Calculated properties

Al(CH₃)₃ on Al/Co-terminated CoAl(110) in the presence of preadsorbed CH₂CHCH₂ (3.3 × 10¹⁴ cm⁻²), periodic surface cell of 0.91 square nanometres | rev-vdW-DF2 | d(Al_ads–Co_surf), shortest: 2.43 Å | shortest bond from adsorbate Al to surface Al: 2.98 Å | d(C_ads–Co_surf), shortest: 2.08 Å | max. Al-C bond length (adsorbate): 2.27 Å | d(Al–H) in the adsorbate: 1.94 Å